| crystal | system | functional | remark | mixing energy relative to isostructural MgI2 and MgBr2 sheets [meV atom⁻¹] |
|---|---|---|---|---|
| Mg4I5Br3 | sheet | SevenNet-l3i5 (machine-learned potential) | doubtful: the cell and its end members may not have kept one structure | 13.29 |